DFT results

NiFeCrO4 (space group Imma)
functional: DFT (r2SCAN)
volume: 10 Å³ per atom

YBiCo2Se5 (space group P2_1/m)
functional: r2SCAN+rVV10
magnetization M: 0.0 μ_B/atom

TiV2Mn4Ga (space group I4/mmm)
functional: DFT (r2SCAN)
volume: 13 Å³ per atom

Cd4AsPI2 (space group I-42m)
functional: r2SCAN+rVV10
theoretical band gap Eg: 1.2 eV

CoPd7As2 (space group I4/mmm)
functional: DFT (PBEsol)
incompressibility: 175 GPa

ThMn2Ga2 (space group I4/mmm)
functional: DFT (r2SCAN)
volume: 19 Å³ per atom

Mn3SiB (11-21) (space group P-6m2)
functional: DFT (r2SCAN)
γ_surf: 1.6 J/m2

NaSr3Ti2V2N8 (space group P4mm)
functional: DFT (r2SCAN)
formation energy from the elements: -1.3 eV atom⁻¹

Y2Ti3B2 (space group Pmmn)
functional: DFT (r2SCAN)
theoretical band gap Eg: 0.0 eV

Bi2Sb4Te3 (space group P-3m1), start: HSE06
functional: G0W0@HSE06 with spin-orbit coupling
signed inversion gap at the G0W0 level (negative when bands are inverted): -0.96 eV

Co2ClF3 (space group R-3m)
functional: r2SCAN+U+rVV10
theoretical density: 3.52 g/cm³
formation energy ΔEcp relative to the most competing phases: 242 meV atom⁻¹

CuHfTaTe5 (space group C2/m)
functional: r2SCAN+rVV10
volume: 28 Å³ per atom